[HSE06 ΔSCF on r²SCAN geometries] monoclinic ZrO2 (space group P21/c), C on O's site next to a vacancy of O, charge 0, on the O site with 3 Zr at 2.05 to 2.16 Å and the O site with 4 Zr at 2.15 to 2.27 Å, atom: Zr with 5 O at 2.07 to 2.32 Å and 1 C at 2.09 Å, 2.1 Å from the defect (remark: such values missed their lab check, which had only other elements): Zr 3d core-level shift relative to the perfect crystal = -1.27 eV
[r²SCAN ΔSCF on HSE06 geometries] o-Hf₀.₅Zr₀.₅O₂(100)/a-SiO₂ heterostructure, Zr atom (bonded to 7 O at 2.03 to 2.26 Å; 5.4 Å from the defect's centre; 6.3 Å into the orthorhombic Hf0.5Zr0.5O2 from the interface) at interstitial H (charge +1; 2.2 Å into the orthorhombic Hf0.5Zr0.5O2 from the interface) in a stack (remark: atoms' shifts narrowly missed their lab check; one small model of the interface; the alloy is an ordered stand-in): Zr 3d CLS vs. the same atom with the defect absent = 0.15 eV
[HSE06 ΔSCF] non-crystalline ZrO₂ layer over a non-crystalline SiO₂ underlayer, Zr atom (bonded to 6 O at 1.97 to 2.82 Å; 5.2 Å into the amorphous ZrO2 from the interface) in a stack (remark: atoms' shifts narrowly missed their lab check; one small model of the interface): Zr 3d BE shift (reference: mean peak position inside the amorphous ZrO₂ film) = -0.30 eV
[r²SCAN ΔSCF on HSE06 geometries] amorphous ZrO2 on amorphous Al2O3, Zr atom (bonded to 7 O at 2.02 to 2.28 Å; 3.0 Å from the defect's centre; 3.2 Å into the amorphous ZrO2 from the interface) at an O vacancy (charge +2; 1.7 Å into the amorphous ZrO2 from the interface) in a stack (remark: atoms' shifts narrowly missed their lab check; one small model of the interface; includes a wider rearrangement of the stack): Zr 3d CLS vs. mean BE inside defect-free a-ZrO₂ = 0.53 eV
[r²SCAN ΔSCF] HfO₄Zr (space group Pc), substitutional C impurity at the O site, polar orthorhombic phase, Hf and Zr in alternate (001) planes, charge -2, on the O site with 2 Hf at 2.12 to 2.24 Å and 2 Zr at 2.15 to 2.26 Å, atom: Zr with 1 C at 2.10 Å and 6 O at 2.11 to 2.32 Å, 2.1 Å from the defect (remark: such values missed their lab check, which had only other elements): Zr 3d core-level shift relative to the perfect crystal = -1.63 eV, initial-state contribution to the Zr 3d core-level shift relative to the perfect crystal = -1.22 eV, final-state contribution to the Zr 3d core-level shift relative to the perfect crystal = -0.41 eV
[PBEsol ΔSCF on r²SCAN geometries] amorphous ZrO2 between Pt(111) electrodes, Zr atom (bonded to 5 O at 2.01 to 2.46 Å and 1 Pt at 2.67 Å; 2.5 Å into the amorphous ZrO2 from the electrode's outer plane) in a stack (remark: atoms' shifts narrowly missed their lab check; one small model of the interface; the shift's zero is unsure by a few tenths of an eV): Zr 3d binding energy shift relative to the average in amorphous ZrO₂ at 3 to 5.5 Å from the metal = -0.08 eV, initial-state Zr 3d binding-energy shift, referenced to the average in the a-ZrO₂ at 3–5.5 Å from the metal = 0.32 eV, final-state term of ΔEB(Zr 3d) relative to the mean line 3–5.5 Å from the metal in a-ZrO₂ = -0.40 eV
[PBEsol ΔSCF on r²SCAN geometries] alpha-quartz SiO2 (space group P3221), Zr on Si's site next to interstitial Na, charge +1, atom: Zr with 4 O at 1.92 to 1.98 Å, part of the defect (remark: such values missed their lab check, which had only other elements): Zr 3d XPS chemical shift vs. Zr on the Si site (q = 0) = 1.10 eV